{"compound": "TiNiSi-type MnCoGe", "system": "Mn 2p core-level photoemission, reference: ferromagnetic MnP, in space group 62", "method": "r2SCAN", "BE relative to E_F [eV]": 638.88, "core-level shift [eV]": 0.18, "initial-state shift [eV]": -0.43, "final-state contribution to the core-level shift [eV]": 0.60}
{"compound": "body-centered tetragonal indium metal", "system": "In 3d5/2 core-level photoemission", "method": "HSE06", "BE relative to E_F [eV]": 441.45}
{"compound": "1T-vanadium(IV) selenide", "system": "Se 3d core-level photoemission, reference: 2H-NbSe2, in space group 194", "method": "r2SCAN", "BE relative to E_F [eV]": 53.27, "core-level shift [eV]": 0.17, "initial-state shift [eV]": 0.36, "final-state contribution to the core-level shift [eV]": -0.19}
{"compound": "MoAl12", "space_group": "Im-3, no. 204", "system": "Al 2p core-level photoemission, reference: aluminium, in space group 225", "method": "r2SCAN", "BE relative to E_F [eV]": 72.20, "core-level shift [eV]": -0.50, "initial-state shift [eV]": -0.54, "final-state contribution to the core-level shift [eV]": 0.04}
{"compound": "trinickel carbide (Ni3C)", "space_group": "R-3c, no. 167", "system": "Ni 2p core-level photoemission, reference: NiAl, in space group 221", "method": "r2SCAN", "BE relative to E_F [eV]": 852.60, "core-level shift [eV]": -0.20, "initial-state shift [eV]": 0.01, "final-state contribution to the core-level shift [eV]": -0.21}
{"compound": "rock-salt tantalum(IV) carbide", "system": "C 1s core-level photoemission, reference: graphite, in space group 194", "method": "r2SCAN", "BE relative to E_F [eV]": 282.87, "core-level shift [eV]": -1.53, "initial-state shift [eV]": -0.22, "final-state contribution to the core-level shift [eV]": -1.31}
{"compound": "PdSn2", "space_group": "I41/acd", "system": "Pd 3d core level, reference: palladium, in space group 225", "method": "r2SCAN", "BE relative to E_F [eV]": 336.85, "core-level shift [eV]": 1.77, "initial-state shift [eV]": 1.10, "final-state contribution to the core-level shift [eV]": 0.67}
{"compound": "Y2Mo3Ge4", "space_group": "Pnma, no. 62", "system": "Mo 3d core-level photoemission, reference: molybdenum, in space group 229", "method": "r2SCAN", "BE relative to E_F [eV]": 227.58, "core-level shift [eV]": -0.32, "initial-state shift [eV]": -0.06, "final-state contribution to the core-level shift [eV]": -0.25}
{"compound": "Bi6RuO12", "space_group": "P-1, no. 2", "system": "Ru 3d core-level photoemission, reference: ruthenium, in space group 194", "method": "r2SCAN", "BE relative to E_F [eV]": 281.89, "core-level shift [eV]": 1.89, "initial-state shift [eV]": 1.92, "final-state contribution to the core-level shift [eV]": -0.03}
{"compound": "Y3MgO", "space_group": "Pm-3m, no. 221", "system": "O 1s core-level photoemission, reference: IrO2, in space group 136", "method": "r2SCAN", "BE relative to E_F [eV]": 531.30, "core-level shift [eV]": 1.30, "initial-state shift [eV]": 0.75, "final-state contribution to the core-level shift [eV]": 0.55}
{"compound": "ThRhAl", "space_group": "P-62m, no. 189", "system": "Th 4f core-level photoemission, reference: thorium, in space group 225", "method": "r2SCAN", "BE relative to E_F [eV]": 333.15, "core-level shift [eV]": 0.05, "initial-state shift [eV]": -0.24, "final-state contribution to the core-level shift [eV]": 0.30}
{"compound": "Sc3C4", "space_group": "P4/mnc, no. 128", "system": "C 1s core-level photoemission, reference: graphite, in space group 194", "method": "r2SCAN", "BE relative to E_F [eV]": 282.38, "core-level shift [eV]": -2.02, "initial-state shift [eV]": -0.99, "final-state contribution to the core-level shift [eV]": -1.03}
{"compound": "CrB-type scandium monosilicide", "space_group": "Cmcm, no. 63", "system": "Sc 2p3/2 core-level photoemission", "method": "HSE06", "BE relative to E_F [eV]": 398.10}
{"compound": "Pd12Au3Sb", "space_group": "P4/mmm, no. 123", "system": "Sb 3d core-level photoemission, reference: antimony, in space group 166", "method": "r2SCAN", "BE relative to E_F [eV]": 528.48, "core-level shift [eV]": 0.28, "initial-state shift [eV]": 0.12, "final-state contribution to the core-level shift [eV]": 0.15}
{"compound": "fluorite-type gold dialuminide", "system": "Au 4f core-level photoemission, reference: gold, in space group 225", "method": "r2SCAN", "BE relative to E_F [eV]": 85.87, "core-level shift [eV]": 1.87, "initial-state shift [eV]": 1.91, "final-state contribution to the core-level shift [eV]": -0.04}
{"compound": "TiAl3-type VPd3", "system": "Pd 3d core-level photoemission, reference: palladium, in space group 225", "method": "r2SCAN", "BE relative to E_F [eV]": 335.89, "core-level shift [eV]": 0.81, "initial-state shift [eV]": 0.41, "final-state contribution to the core-level shift [eV]": 0.40}